DFT results

compound & space group & system & theory & result \\
\hline
ZrPd$_{2}$NiSi$_{4}$ & No. 6 & under biaxial strain of +2.25% in the (100) plane, other dimensions fixed & MACE-MPA-0 (machine-learned potential) & strain energy per atom 12.86 meV/atom; average in-plane normal stress (+ tensile, − compressive) 5.907 GPa \\
Au$_{2}$CuIn$_{4}$ & No. 166 & - & HISS & density of states within about 0.2 eV of the Fermi energy 0.324 states/eV per atom \\